{"formula": "alpha-aluminium oxide", "sg": "R-3c, no. 167", "case": "nearest-neighbor Ca_Al–Zn_Al pair, lowest-energy structure taken separately for each charge", "xc": "DD-r2SCAN", "remark": "the supercell may bias an open shell's anisotropy; not checked against measurements", "slope of the formation energy with tensile biaxial strain in the (001) plane (charge -1, Fermi level at the valence band top) [meV/%]": -616, "slope of the formation energy with tensile strain under uniaxial stress along [100] (charge -1, Fermi level at the valence band top, minimum over orientations) [meV/%]": -273, "slope of the formation energy with tensile strain under uniaxial stress along [100] (charge -1, Fermi level at the valence band top, maximum over orientations) [meV/%]": -179}
{"formula": "baddeleyite-type hafnium dioxide", "case": "nearest-neighbor S_O–Ta_Hf pair, lowest-energy structure taken separately for each charge", "xc": "HSE06 hybrid DFT", "remark": "the supercell may bias an open shell's anisotropy; not checked against measurements", "slope of the formation energy with tensile biaxial strain in the (001) plane (charge 0) [meV/%]": -244, "slope of the formation energy with tensile strain under uniaxial stress along [100] (charge 0) [meV/%]": -18}
{"formula": "cubic indium sesquioxide", "case": "nearest-neighbor C_O–Mo_In pair, lowest-energy structure taken separately for each charge", "xc": "HSE06 hybrid DFT", "remark": "not checked against measurements", "slope of the formation energy with tensile biaxial strain in the (001) plane (charge +3, Fermi level at the valence band top, minimum over orientations) [meV/%]": -111, "slope of the formation energy with tensile biaxial strain in the (001) plane (charge +3, Fermi level at the valence band top, maximum over orientations) [meV/%]": 19, "slope of the formation energy with tensile strain under uniaxial stress along [110] (charge +3, Fermi level at the valence band top, minimum over orientations) [meV/%]": -68, "slope of the formation energy with tensile strain under uniaxial stress along [110] (charge +3, Fermi level at the valence band top, maximum over orientations) [meV/%]": 18}
{"formula": "monoclinic zirconium oxide", "case": "nearest-neighbor N_O–N_O pair, lowest-energy structure taken separately for each charge", "xc": "r2SCAN meta-GGA", "remark": "the supercell may bias an open shell's anisotropy; not checked against measurements", "slope of the formation energy with tensile biaxial strain in the (001) plane (charge +3, Fermi level at the valence band top) [meV/%]": -7, "slope of the formation energy with tensile strain under uniaxial stress along [100] (charge +3, Fermi level at the valence band top) [meV/%]": 38}
{"formula": "rutile stannic oxide", "case": "Hg_Sn, lowest-energy structure taken separately for each charge", "xc": "DD-r2SCAN", "remark": "the supercell may bias an open shell's anisotropy; not checked against measurements", "slope of the formation energy with tensile biaxial strain in the (001) plane (charge -1, Fermi level at the valence band top) [meV/%]": -72, "slope of the formation energy with tensile strain under uniaxial stress along [100] (charge -1, Fermi level at the valence band top) [meV/%]": -14}
{"formula": "low quartz (silicon dioxide)", "case": "nearest-neighbor Mg_Si–N_O pair, lowest-energy structure taken separately for each charge", "xc": "DD-r2SCAN", "remark": "the supercell may bias an open shell's anisotropy; not checked against measurements", "slope of the formation energy with tensile biaxial strain in the (001) plane (charge +2, Fermi level at the valence band top) [meV/%]": -45, "slope of the formation energy with tensile strain under uniaxial stress along [100] (charge +2, Fermi level at the valence band top, minimum over orientations) [meV/%]": -38, "slope of the formation energy with tensile strain under uniaxial stress along [100] (charge +2, Fermi level at the valence band top, maximum over orientations) [meV/%]": 6}
{"formula": "HfSiO4 (hafnium orthosilicate)", "sg": "I41/amd, no. 141", "case": "nearest-neighbor La_Hf–P_Si pair, lowest-energy structure taken separately for each charge", "xc": "HSE06 hybrid DFT", "remark": "the supercell may bias an open shell's anisotropy; not checked against measurements", "slope of the formation energy with tensile biaxial strain in the (001) plane (charge +1, Fermi level at the valence band top) [meV/%]": -311, "slope of the formation energy with tensile strain under uniaxial stress along [100] (charge +1, Fermi level at the valence band top, minimum over orientations) [meV/%]": -169, "slope of the formation energy with tensile strain under uniaxial stress along [100] (charge +1, Fermi level at the valence band top, maximum over orientations) [meV/%]": -127}